DFT results

BaAl4S7 in C2/c by MACE-MPA-0 (machine-learned potential) -> ΔEf -1.3 eV atom⁻¹
SrCu in P63/mmc by DFT (PBEsol) -> ΔEf -0.1 eV atom⁻¹
VSn4S6Se4 in P3m1 by HSE06+D3(BJ) -> ΔEf -0.6 eV atom⁻¹
ordered Mg0.25Cd0.25Hg0.5Te in P3m1 by r2SCAN meta-GGA -> ΔEf -0.5 eV atom⁻¹